First-principles data

Calculations on Fe on Ga's site in CuAu-ordered GaAlAs2 (space group P-4m2) (an ordered alloy) with HSE06 yield a nearest-neighbor Fe-As distance (charge state 0) of 2.45 angstrom, a Fe displacement from the ideal lattice site, charge state 0 of 0.01 angstrom, a nearest-neighbor Fe-As distance (charge state -1) of 2.46 angstrom and a Fe displacement from the ideal lattice site, charge state -1 of 0.01 angstrom.